Relaxed structures from a DFT study of CH2CCHCHCHCHCC adsorbed on Al/Cu-terminated θ-CuAl2(101)

They can include metastable forms and reference structures, such as a clean host or a free molecule. Learned potentials proposed many of the starting structures, and made any amorphous part.

A slab (Al48C8Cu24H6), relaxed in rev-vdW-DF2 with the first 30 atoms held:
86
Lattice="12.0884 0 0 -3.0221 11.6434 0 0 0 25" pbc="T T F"
Al 3.979 2.763 6
Al 10.023 2.763 6
Al 0.957 6.644 6
Al 7.001 6.644 6
Al -2.065 10.525 6
Al 3.979 10.525 6
Cu 0 1.254 6.348
Cu 6.044 1.254 6.348
Cu 3.022 5.135 6.348
Cu 9.066 5.135 6.348
Cu 0 9.016 6.348
Cu 6.044 9.016 6.348
Al 0.957 3.626 6.696
Al 7.001 3.626 6.696
Al 3.979 7.507 6.696
Al 10.023 7.507 6.696
Al 0.957 11.388 6.696
Al 7.001 11.388 6.696
Al 2.065 1.235 7.896
Al 8.11 1.235 7.896
Al -0.957 5.116 7.896
Al 5.088 5.116 7.896
Al 2.065 8.997 7.896
Al 8.11 8.997 7.896
Cu 3.022 3.607 8.244
Cu 9.066 3.607 8.244
Cu 0 7.488 8.244
Cu 6.044 7.488 8.244
Cu 3.022 11.369 8.244
Cu 9.066 11.369 8.244
Al 5.061 2.072 8.574
Al 11.122 2.081 8.609
Al 8.074 5.949 8.608
Al 2.063 5.961 8.586
Al 5.039 9.831 8.603
Al -0.981 9.856 8.601
Al 7.029 3.522 9.704
Al 10.011 7.484 9.698
Al 6.997 11.338 9.733
Al 0.961 11.367 9.709
Al 0.958 3.582 9.836
Al 4.007 7.461 9.765
Cu 2.973 2.031 10.118
Cu 9.047 2.016 10.146
Cu -0.048 5.898 10.124
Cu 8.996 9.805 10.122
Cu 6.031 5.909 10.155
Cu 2.985 9.794 10.218
Al 0.904 0.522 10.467
Al 4.052 4.258 10.463
Al 10.056 4.342 10.519
Al 0.864 8.236 10.49
Al 7.013 0.399 10.57
Al 6.827 8.333 10.552
Al 2.022 5.777 11.546
Al 8.057 5.85 11.627
Al 5.001 1.887 11.663
Al 11.064 2.001 11.685
Al -1.13 9.772 11.691
Cu 6.108 4.172 11.936
Cu 2.869 8.037 11.936
Cu 2.943 0.423 11.971
Cu 9.084 0.409 12.049
Cu 8.964 8.196 11.982
Al 4.92 9.784 12.056
Cu 0.045 4.333 12.235
Al 4.69 6.216 12.244
Al -1.411 6.532 12.198
Al 7.701 2.433 12.347
Al 1.524 10.308 12.262
Al 7.693 10.302 12.313
Al 1.626 2.444 12.39
C -0.028 5.825 13.533
C 4.238 8.546 13.549
H 6.207 7.597 13.729
C 5.132 7.378 13.831
C 2.947 8.471 14.074
C 0.072 6.917 14.159
C 1.966 9.578 14.195
H 2.403 10.498 14.62
H 2.692 7.576 14.668
H 4.947 6.903 14.807
C -0.074 8.135 14.842
C 0.671 9.296 14.786
H 0.206 10.149 15.29
H -0.984 8.188 15.452

A slab (Al48C8Cu24H6), relaxed in rev-vdW-DF2 with the first 30 atoms held:
86
Lattice="12.0884 0 0 -3.0221 11.6434 0 0 0 25" pbc="T T F"
Al 3.979 2.763 6
Al 10.023 2.763 6
Al 0.957 6.644 6
Al 7.001 6.644 6
Al -2.065 10.525 6
Al 3.979 10.525 6
Cu 0 1.254 6.348
Cu 6.044 1.254 6.348
Cu 3.022 5.135 6.348
Cu 9.066 5.135 6.348
Cu 0 9.016 6.348
Cu 6.044 9.016 6.348
Al 0.957 3.626 6.696
Al 7.001 3.626 6.696
Al 3.979 7.507 6.696
Al 10.023 7.507 6.696
Al 0.957 11.388 6.696
Al 7.001 11.388 6.696
Al 2.065 1.235 7.896
Al 8.11 1.235 7.896
Al -0.957 5.116 7.896
Al 5.088 5.116 7.896
Al 2.065 8.997 7.896
Al 8.11 8.997 7.896
Cu 3.022 3.607 8.244
Cu 9.066 3.607 8.244
Cu 0 7.488 8.244
Cu 6.044 7.488 8.244
Cu 3.022 11.369 8.244
Cu 9.066 11.369 8.244
Al 5.069 2.071 8.613
Al 11.097 2.062 8.584
Al 2.017 5.948 8.607
Al 8.083 5.955 8.566
Al -0.984 9.862 8.572
Al 5.106 9.872 8.613
Al 10.031 7.463 9.668
Al 0.955 11.325 9.745
Al 0.941 3.576 9.777
Al 6.991 3.555 9.769
Al 3.996 7.456 9.755
Al 7.034 11.375 9.805
Cu 2.974 2.032 10.127
Cu 6.044 5.913 10.132
Cu 2.995 9.798 10.124
Cu 9.065 2.045 10.227
Cu -0.057 5.898 10.169
Cu 9.052 9.819 10.16
Al 10.069 4.311 10.428
Al 7.056 8.21 10.426
Al 0.884 0.537 10.536
Al 6.954 0.534 10.505
Al 3.905 4.406 10.463
Al 0.953 8.248 10.488
Al -0.987 9.735 11.601
Al 4.996 9.693 11.621
Al 5.02 2.015 11.689
Al 1.976 5.896 11.666
Al 11.09 1.955 11.943
Cu 9.108 8.133 11.936
Cu 3.035 0.404 12.011
Cu 8.877 0.357 12.036
Cu 5.87 4.313 11.981
Al 7.768 6.015 12.032
Cu 3.012 8.177 12.016
Cu 0.046 4.285 12.199
Al 1.757 2.545 12.321
C 9.278 4.723 12.253
Al -1.32 6.46 12.309
Al 7.635 10.1 12.267
Al 1.648 10.255 12.325
Al 7.995 3.114 12.364
Al 4.644 6.411 12.365
C 10.359 4.61 13.188
C 10.387 0.876 13.524
H -2.864 11.393 13.739
C 8.132 11.273 13.83
C 9.166 1.076 14.156
C 8.413 2.387 14.197
C 10.174 4.226 14.57
H 7.449 2.211 14.702
H 7.89 10.831 14.81
H 8.846 0.318 14.891
C 9.239 3.342 15.019
H 10.87 4.65 15.301
H 9.181 3.196 16.106

A slab (Al48C8Cu24H6), relaxed in rev-vdW-DF2 with the first 30 atoms held:
86
Lattice="12.0884 0 0 -3.0221 11.6434 0 0 0 25" pbc="T T F"
Al 3.979 2.763 6
Al 10.023 2.763 6
Al 0.957 6.644 6
Al 7.001 6.644 6
Al -2.065 10.525 6
Al 3.979 10.525 6
Cu 0 1.254 6.348
Cu 6.044 1.254 6.348
Cu 3.022 5.135 6.348
Cu 9.066 5.135 6.348
Cu 0 9.016 6.348
Cu 6.044 9.016 6.348
Al 0.957 3.626 6.696
Al 7.001 3.626 6.696
Al 3.979 7.507 6.696
Al 10.023 7.507 6.696
Al 0.957 11.388 6.696
Al 7.001 11.388 6.696
Al 2.065 1.235 7.896
Al 8.11 1.235 7.896
Al -0.957 5.116 7.896
Al 5.088 5.116 7.896
Al 2.065 8.997 7.896
Al 8.11 8.997 7.896
Cu 3.022 3.607 8.244
Cu 9.066 3.607 8.244
Cu 0 7.488 8.244
Cu 6.044 7.488 8.244
Cu 3.022 11.369 8.244
Cu 9.066 11.369 8.244
Al 5.054 2.066 8.618
Al 11.109 2.084 8.59
Al 8.084 5.946 8.571
Al 2.051 5.964 8.593
Al -0.998 9.825 8.618
Al 5.092 9.865 8.584
Al 0.968 3.568 9.737
Al 6.989 3.571 9.713
Al 10.04 7.404 9.714
Al 0.931 11.331 9.729
Al 3.987 7.471 9.775
Al 7.027 11.398 9.765
Cu 2.975 2.024 10.148
Cu -0.013 5.91 10.132
Cu 5.998 5.905 10.103
Cu 2.967 9.805 10.114
Cu 9.054 2.059 10.182
Cu 9.031 9.797 10.173
Al 6.958 0.534 10.504
Al 10.084 4.297 10.535
Al 3.946 4.378 10.466
Al 6.968 8.168 10.504
Al 0.94 8.284 10.534
Al 0.842 0.534 10.601
Al 8.038 5.847 11.608
Al 4.937 9.757 11.609
Al 5.028 2.026 11.722
Al 1.998 5.852 11.655
Al -0.978 9.78 11.678
Cu 9.119 8.094 11.942
Cu 3.011 0.435 12.041
Cu 8.95 0.379 11.968
Al 11.074 1.992 12.033
Cu 0.04 4.307 12.033
Cu 5.98 4.307 11.97
Cu 2.992 8.13 12.048
Al 7.611 10.114 12.198
Al 1.71 2.57 12.338
Al 8.013 3.077 12.272
Al 4.636 6.31 12.35
Al -1.316 6.378 12.34
Al 1.923 10.653 12.295
C 3.292 9.765 13.438
C 9.85 1.522 13.606
C 8.991 2.691 13.974
C 9.499 0.279 14.116
C 4.333 9.578 14.133
H 9.58 3.59 14.215
C 7.33 10.696 14.181
H 8.354 10.89 14.539
H 8.612 0.232 14.771
H 8.295 2.482 14.805
C 5.437 9.099 14.84
C 6.758 9.507 14.78
H 7.471 8.836 15.268
H 5.225 8.207 15.442

A slab (Al48C8Cu24H6), relaxed in rev-vdW-DF2 with the first 30 atoms held:
86
Lattice="12.0884 0 0 -3.0221 11.6434 0 0 0 25" pbc="T T F"
Al 3.979 2.763 6
Al 10.023 2.763 6
Al 0.957 6.644 6
Al 7.001 6.644 6
Al -2.065 10.525 6
Al 3.979 10.525 6
Cu 0 1.254 6.348
Cu 6.044 1.254 6.348
Cu 3.022 5.135 6.348
Cu 9.066 5.135 6.348
Cu 0 9.016 6.348
Cu 6.044 9.016 6.348
Al 0.957 3.626 6.696
Al 7.001 3.626 6.696
Al 3.979 7.507 6.696
Al 10.023 7.507 6.696
Al 0.957 11.388 6.696
Al 7.001 11.388 6.696
Al 2.065 1.235 7.896
Al 8.11 1.235 7.896
Al -0.957 5.116 7.896
Al 5.088 5.116 7.896
Al 2.065 8.997 7.896
Al 8.11 8.997 7.896
Cu 3.022 3.607 8.244
Cu 9.066 3.607 8.244
Cu 0 7.488 8.244
Cu 6.044 7.488 8.244
Cu 3.022 11.369 8.244
Cu 9.066 11.369 8.244
Al 5.088 2.097 8.618
Al 11.089 2.063 8.598
Al 2.051 5.957 8.583
Al 8.105 5.964 8.589
Al -0.964 9.841 8.625
Al 5.064 9.84 8.578
Al 0.954 3.564 9.735
Al 0.972 11.363 9.742
Al 7.047 3.585 9.753
Al 3.973 7.45 9.768
Al 10.039 7.436 9.756
Al 7.006 11.328 9.801
Cu 2.972 2.04 10.127
Cu -0.023 5.92 10.128
Cu 6.029 5.914 10.118
Cu 2.968 9.796 10.15
Cu 9.045 9.801 10.141
Cu 9.062 2.013 10.215
Al 6.973 0.466 10.509
Al 3.996 4.368 10.463
Al 0.955 8.246 10.498
Al 7.06 8.195 10.47
Al 0.797 0.56 10.591
Al 10.05 4.288 10.551
Al 5.044 9.633 11.548
Al 2.05 5.869 11.594
Al 4.972 2.003 11.71
Al 8.048 5.819 11.668
Al -1.054 9.76 11.668
Cu 2.952 0.454 11.998
Al 11.004 2.053 12.034
Cu 6.016 4.316 12
Cu 0.081 4.351 12.008
Cu 9.095 8.131 12.026
Cu 8.992 0.248 12.067
Cu 3.057 8.144 12.101
Al 1.689 2.57 12.338
Al 7.634 2.574 12.312
Al -1.369 6.355 12.332
Al 4.705 6.363 12.348
Al 1.55 10.336 12.286
Al 7.687 10.141 12.367
C 2.708 9.489 13.595
C 8.699 1.649 13.722
C 10.085 2.125 13.911
H 7.136 0.239 14.126
H 10.156 3.21 14.1
C 8.15 0.546 14.404
H 10.684 1.578 14.655
C 3.341 9.602 14.685
C 5.702 11.517 15.509
H 9.655 0.276 15.918
C 4.046 9.621 15.852
C 5.157 10.429 16.181
H 3.731 8.893 16.608
H 5.653 10.152 17.115

A slab (Al48C8Cu24H6), relaxed in rev-vdW-DF2 with the first 30 atoms held:
86
Lattice="12.0884 0 0 -3.0221 11.6434 0 0 0 25" pbc="T T F"
Al 3.979 2.763 6
Al 10.023 2.763 6
Al 0.957 6.644 6
Al 7.001 6.644 6
Al -2.065 10.525 6
Al 3.979 10.525 6
Cu 0 1.254 6.348
Cu 6.044 1.254 6.348
Cu 3.022 5.135 6.348
Cu 9.066 5.135 6.348
Cu 0 9.016 6.348
Cu 6.044 9.016 6.348
Al 0.957 3.626 6.696
Al 7.001 3.626 6.696
Al 3.979 7.507 6.696
Al 10.023 7.507 6.696
Al 0.957 11.388 6.696
Al 7.001 11.388 6.696
Al 2.065 1.235 7.896
Al 8.11 1.235 7.896
Al -0.957 5.116 7.896
Al 5.088 5.116 7.896
Al 2.065 8.997 7.896
Al 8.11 8.997 7.896
Cu 3.022 3.607 8.244
Cu 9.066 3.607 8.244
Cu 0 7.488 8.244
Cu 6.044 7.488 8.244
Cu 3.022 11.369 8.244
Cu 9.066 11.369 8.244
Al 5.09 2.101 8.604
Al 11.088 2.069 8.585
Al 2.058 5.961 8.585
Al 8.09 5.965 8.584
Al -0.958 9.835 8.62
Al 5.073 9.847 8.599
Al 0.965 3.564 9.73
Al 0.982 11.363 9.731
Al 7.027 3.602 9.752
Al 10.037 7.421 9.754
Al 3.977 7.45 9.781
Al 7.02 11.328 9.816
Cu 2.994 2.041 10.126
Cu -0.021 5.909 10.132
Cu 6.014 5.923 10.128
Cu 9.046 9.776 10.135
Cu 9.013 2.033 10.188
Cu 2.996 9.805 10.174
Al 0.954 0.477 10.492
Al 7.02 0.46 10.525
Al 10.008 4.335 10.533
Al 3.983 4.376 10.464
Al 0.974 8.231 10.485
Al 7.034 8.201 10.475
Al 11.116 1.993 11.595
Al 2.026 5.851 11.614
Al 5.092 9.732 11.581
Al 4.964 1.975 11.686
Al 8.022 5.818 11.686
Al -1.056 9.73 11.677
Cu 2.975 0.435 12.003
Cu 0.035 4.296 12.009
Cu 5.998 4.311 12.003
Cu 9.101 8.105 12.023
Cu 9.227 0.38 12.144
Cu 3.068 8.154 12.119
Al 1.665 2.522 12.333
Al 7.536 2.511 12.32
Al -1.38 6.321 12.34
Al 1.541 10.299 12.261
Al 4.681 6.346 12.359
Al 7.702 10.083 12.377
H 10.246 2.614 13.678
C 2.546 9.383 13.664
C 8.411 1.456 13.778
C 9.818 1.621 13.881
H 6.707 0.202 14.216
C 7.708 0.482 14.557
H 10.415 1.025 14.582
C 3.004 9.53 14.823
C 5.144 11.571 15.741
C 3.543 9.639 16.088
H 9.074 0.351 16.183
C 4.533 10.532 16.482
H 3.175 8.93 16.837
H 4.907 10.391 17.5
